Simulation summary

At the PBEsol level, NaMgSb (space group P4/nmm) shows a lowest optical phonon at the zone centre (negative if imaginary) of 75.79 cm⁻¹. According to PBEsol, orthorhombic Na2GeO3 (space group Cmc2_1) has a lowest optical phonon at the zone centre (negative if imaginary) of 131.3 cm⁻¹, a mean electronic relative permittivity of 2.735 and a long-wavelength refractive index (mean over directions) of 1.654. Measurements on it find a refractive index of 1.59 (orthorhombic, at 589 nm, single value). According to MACE-MPA-0 (machine-learned potential), rhombohedral Sc2GaAlO6 (space group R3) has a lowest optical phonon at the zone centre (negative if imaginary) of 184.4 cm⁻¹. At the PBE level, tetragonal CdSiP2 (space group P-4m2) (2 GPa) shows a lowest optical phonon at the zone centre (negative if imaginary) of 76.30 cm⁻¹. At the MACE-MPA-0 (machine-learned potential) level, orthorhombic IrCu4Al7 (space group Pmmm) shows a lowest optical phonon at the zone centre (negative if imaginary) of -82.88 cm⁻¹. According to PET-MAD-S 1.6+D3(BJ) (machine-learned potential), rhombohedral AsSbSTe2 (space group R3m) (4 GPa) has a lowest optical phonon at the zone centre (negative if imaginary) of 50.66 cm⁻¹. At the PET-OMat-S (machine-learned potential) level, trigonal SnSi4C5 (space group P3m1) shows a lowest optical phonon at the zone centre (negative if imaginary) of 103.9 cm⁻¹. At the PBE+D3 level, rhombohedral HAsTe3 (space group R-3) shows a lowest optical phonon at the zone centre (negative if imaginary) of -621.2 cm⁻¹. According to PBEsol, hexagonal MoRu (space group P-6m2) has a lowest optical phonon at the zone centre (negative if imaginary) of 134.7 cm⁻¹. According to PET-OMAD-S+D3(BJ) (machine-learned potential), rhombohedral ZnSnN2 (space group R-3m) (constrained to the ZnGeN2 lattice) has a lowest optical phonon at the zone centre (negative if imaginary) of 170.4 cm⁻¹. According to PBE, rutile NbO2 has a lowest optical phonon at the zone centre (negative if imaginary) of 112.2 cm⁻¹. At the PBEsol level, rhombohedral ScBN2 (space group R3m) shows a lowest optical phonon at the zone centre (negative if imaginary) of 165.0 cm⁻¹. At the PBE level, tetragonal BaTiO3 (space group P4mm) (-0.5% [001] uniaxial strain) shows a lowest optical phonon at the zone centre (negative if imaginary) of -137.0 cm⁻¹, a mean electronic relative permittivity of 5.944, a long-wavelength refractive index (mean over directions) of 2.438 and a birefringence (extraordinary less ordinary index) of -0.199. In the lab, unstrained BaTiO3 (P4mm) shows an electronic permittivity of 5.76 (square of refractive index) and a refractive index of 2.365 (at 546 nm). In the lab, unstrained BaTiO3 (tetragonal, P4mm) shows a size of the birefringence of 0.072 (single crystal, at 546.1 nm). According to optB88-vdW, WSSe (space group P-3m1) has a lowest optical phonon at the zone centre (negative if imaginary) of 22.65 cm⁻¹. According to MACE-MPA-0 (machine-learned potential), CrVO3 (space group R32) has a lowest optical phonon at the zone centre (negative if imaginary) of 198.3 cm⁻¹. At the PBE level, TeSe2 (space group P43212) shows a lowest optical phonon at the zone centre (negative if imaginary) of 32.89 cm⁻¹.